Within GFN1-xTB (tight binding), pseudobrookite MgTi2O5 (biaxial ε_∥ = +0.8%, (010) plane) (remark: doubtful) is found to have an electron effective mass of 2.30 m_e. Ge2H4O2SSe (space group No. 7) was studied in r2SCAN+rVV10, where its electron effective mass equals 0.73 m_e. Within rVV10, C6N6O3 (space group No. 4) is found to have an electron effective mass of 2.50 m_e. C8H12N4 (space group No. 2) (-1.2% uniaxial deformation along [001]) was studied in HSE06+D3, where its electron effective mass equals 2.87 m_e. In2Ga2Al3Sb7 (space group R3m) was studied in r2SCAN (remark: doubtful: the gap is so narrow that the bands may be inverted), where its electron effective mass equals 0.04 m_e. Within rVV10, C26H8F4N4S2 (space group P21/c) (at 1 GPa) (remark: doubtful: the cell isn't fully relaxed) is found to have an electron effective mass of 1.59 m_e. Cs4In4As3P (space group No. 1) was studied in HSE06, where its electron effective mass equals 0.28 m_e. Within LDA, K2O8IBr (space group No. 119) is found to have an electron effective mass of 0.45 m_e. Within r2SCAN+D3(BJ), C4H10Se (space group No. 1) (in the C4H10S lattice) (remark: doubtful: a control may not isolate what it is meant to, or may not be quite as described) is found to have an electron effective mass of 0.96 m_e. Cd2TeSO8 (space group No. 115) (in the Mg2TeSO8 lattice) was studied in HSE06, where its electron effective mass equals 0.57 m_e. Within PBEsol, PbCdS2 (space group No. 156) (in the PbCdSe2 lattice) (remark: doubtful: a control may not isolate what it is meant to, or may not be quite as described) is found to have an electron effective mass of 0.33 m_e. Pb2Mg2SSe3 (space group P4mm) (at 4.5 GPa) was studied in PBEsol, where its electron effective mass equals 0.23 m_e.